Computed values

With GGA-PBEsol, we obtain for a (110) thin film of VCoAs (about 8 Å thick, orientation given in the ordered crystal's axes, with iridium in place of the outermost cobalt) a mean distance to the nearest neighbour of 2.355 Å, a height between the outermost atoms of 6.392 Å and a distance from a replaced site to the nearest atom of the rest of the film of 2.365 Å.
With r²SCAN, we obtain for the (010) surface of Ru3Ga2Al (space group Cmmm) (12.7 Å film) a mean distance to the nearest neighbour of 2.569 Å, a distance between the film's outermost nuclei of 10.62 Å and a shortest distance between two atoms of 2.551 Å.
With r²SCAN, we obtain for BaZn2AsSb (100) (space group P4/nmm) (t_film = 9.7 Å) a mean distance to the nearest neighbour of 2.786 Å, a distance between the film's outermost nuclei of 7.545 Å and a shortest distance between two atoms of 2.557 Å.
Calculations on a (010) film of V2FePt3 (about 11 Å thick ({110} on the underlying tetragonal axes), with Co for the outermost Pt) with GGA-PBEsol (remark: doubtful) yield a mean distance to the nearest neighbour of 2.510 Å, a height between the outermost atoms of 9.078 Å and a distance from a replaced site to the nearest atom of the rest of the film of 2.414 Å.
Calculations on InGa2B2Sb5 (11-20) (space group R3m) (t_film = 6.1 Å) with r²SCAN yield a mean distance to the nearest neighbour of 2.345 Å, a distance between the film's outermost nuclei of 5.003 Å and a shortest distance between two atoms of 1.730 Å.
With HSE06, we obtain for the (001) surface of BiF2Cl (space group Cmcm) (7.2 Å film) a mean distance to the nearest neighbour of 2.374 Å, a distance between the film's outermost nuclei of 6.188 Å and a shortest distance between two atoms of 2.304 Å.
Calculations on Cu5Zn2Al (100) (space group I4/mmm) (t_film = 9.3 Å) with r²SCAN yield a mean distance to the nearest neighbour of 2.520 Å, a distance between the film's outermost nuclei of 7.662 Å and a shortest distance between two atoms of 2.493 Å.
With HSE06, we obtain for RbI3 (010) (space group Pnma) (t_film = 13.1 Å) a mean distance to the nearest neighbour of 3.113 Å, a distance between the film's outermost nuclei of 10.82 Å and a shortest distance between two atoms of 2.840 Å.
Calculations on the (11-20) surface of Ta2RuNiSi2 (space group R3m) (8.1 Å film) with r²SCAN yield a mean distance to the nearest neighbour of 2.397 Å, a distance between the film's outermost nuclei of 6.173 Å and a shortest distance between two atoms of 2.282 Å.
With r²SCAN, we obtain for RuRh4 (001) (space group I4/m) (t_film = 3.8 Å) a mean distance to the nearest neighbour of 2.516 Å, a distance between the film's outermost nuclei of 1.801 Å and a shortest distance between two atoms of 2.516 Å.
Calculations on Cs4CaF5 (001) (space group I4/m) (t_film = 4.5 Å) with r²SCAN yield a mean distance to the nearest neighbour of 2.474 Å, a distance between the film's outermost nuclei of 3.500 Å and a shortest distance between two atoms of 2.149 Å.
Calculations on the (100) surface of CrRh3 (space group I4/mmm) (3.7 Å film) with GGA-PBEsol yield a mean distance to the nearest neighbour of 2.405 Å, a distance between the film's outermost nuclei of 2.198 Å and a shortest distance between two atoms of 2.374 Å.
With r²SCAN, we obtain for the (11-20) surface of CoNiSn4 (space group R-3m) (6.5 Å film) a mean distance to the nearest neighbour of 2.611 Å, a distance between the film's outermost nuclei of 4.520 Å and a shortest distance between two atoms of 2.558 Å.
With r²SCAN, we obtain for Mg4Sn3 (100) (space group Immm) (t_film = 4.9 Å) a mean distance to the nearest neighbour of 3.041 Å, a distance between the film's outermost nuclei of 3.169 Å and a shortest distance between two atoms of 3.001 Å.
Calculations on the (010) surface of Sc2Ru3Al (space group Cmmm) (6.6 Å film) with r²SCAN yield a mean distance to the nearest neighbour of 2.643 Å, a distance between the film's outermost nuclei of 4.370 Å and a shortest distance between two atoms of 2.588 Å.
Calculations on FeCo2 (110) (space group C2/m) (t_film = 13.6 Å) with GGA-PBEsol yield a mean distance to the nearest neighbour of 2.344 Å, a distance between the film's outermost nuclei of 12.35 Å and a shortest distance between two atoms of 2.235 Å.
Calculations on ordered Mg0.8Zn0.2Ag (110) (space group P4/mmm) (t_film = 9.2 Å) with r²SCAN yield a mean distance to the nearest neighbour of 2.783 Å, a distance between the film's outermost nuclei of 7.184 Å and a shortest distance between two atoms of 2.701 Å.
With r²SCAN, we obtain for the (11-20) surface of La4Te3S (space group R-3m) (8.7 Å film) a mean distance to the nearest neighbour of 3.057 Å, a distance between the film's outermost nuclei of 7.226 Å and a shortest distance between two atoms of 2.811 Å.
With HSE06, we obtain for the (100) surface of Cs2CaI4 (space group I4/mmm) (15.1 Å film) a mean distance to the nearest neighbour of 3.306 Å, a distance between the film's outermost nuclei of 12.97 Å and a shortest distance between two atoms of 3.033 Å.
Calculations on the (010) surface of Ta5Cr (space group Cmmm) (13.6 Å film) with r²SCAN yield a mean distance to the nearest neighbour of 2.697 Å, a distance between the film's outermost nuclei of 11.38 Å and a shortest distance between two atoms of 2.587 Å.
With GGA-PBEsol, we obtain for MnB4 (010) (space group Pnnm) (t_film = 8.0 Å) a mean distance to the nearest neighbour of 1.746 Å, a distance between the film's outermost nuclei of 7.332 Å and a shortest distance between two atoms of 1.620 Å.
Calculations on Ir8Co (100) (space group I4/mmm) (t_film = 8.0 Å) with GGA-PBEsol yield a mean distance to the nearest neighbour of 2.575 Å, a distance between the film's outermost nuclei of 6.542 Å and a shortest distance between two atoms of 2.540 Å.
With GGA-PBEsol, we obtain for CaPuO4 (11-20) (space group R-3m) (t_film = 7.7 Å) a mean distance to the nearest neighbour of 2.065 Å, a distance between the film's outermost nuclei of 5.939 Å and a shortest distance between two atoms of 1.898 Å.
With r²SCAN, we obtain for CaIrSn (100) (space group P4/nmm) (t_film = 8.8 Å) a mean distance to the nearest neighbour of 2.713 Å, a distance between the film's outermost nuclei of 7.273 Å and a shortest distance between two atoms of 2.615 Å.
With r²SCAN, we obtain for TiSiGe (001) (space group P2/c) (t_film = 8.4 Å) a mean distance to the nearest neighbour of 2.482 Å, a distance between the film's outermost nuclei of 7.822 Å and a shortest distance between two atoms of 2.319 Å.
With r²SCAN+D3(BJ), we obtain for a sheet of GeP (space group R3m) (2 layers) a mean distance to the nearest neighbour of 2.334 Å, a height between the outermost atoms of 12.29 Å and a mean spacing of the layers of 7.728 Å.
Calculations on a (100) film of ScCoC2 (about 12 Å thick, with Ir for the outermost Co) with GGA-PBEsol yield a mean distance to the nearest neighbour of 1.738 Å, a height between the outermost atoms of 10.33 Å and a distance from a replaced site to the nearest atom of the rest of the film of 2.021 Å.
Calculations on a (110) thin film of Mn2CoZn (~8 Å thick, outermost Zn replaced by Ge) with GGA-PBEsol (remark: doubtful) yield a mean distance to the nearest neighbour of 2.386 Å, a height between the outermost atoms of 6.643 Å and a distance from a replaced site to the nearest atom of the rest of the film of 2.393 Å.
With GGA-PBEsol, we obtain for a (11-20) film of GaAl3P3As (about 10 Å thick (on the ordered crystal's own axes), with N for the outermost As) a mean distance to the nearest neighbour of 2.249 Å, a height between the outermost atoms of 8.022 Å and a distance from a replaced site to the nearest atom of the rest of the film of 1.815 Å.
Calculations on Sc2HfB6 (10-10) (space group P6/mmm) (t_film = 9.4 Å) with r²SCAN yield a mean distance to the nearest neighbour of 1.988 Å, a distance between the film's outermost nuclei of 8.102 Å and a shortest distance between two atoms of 1.640 Å.
With r²SCAN, we obtain for Ta4Rh5In (110) (space group P4/mmm) (t_film = 4.1 Å) a mean distance to the nearest neighbour of 2.630 Å, a distance between the film's outermost nuclei of 2.293 Å and a shortest distance between two atoms of 2.539 Å.
Calculations on Mg3La3PdAu2 (10-10) (space group P-62m) (t_film = 6.7 Å) with r²SCAN yield a mean distance to the nearest neighbour of 2.900 Å, a distance between the film's outermost nuclei of 5.253 Å and a shortest distance between two atoms of 2.658 Å.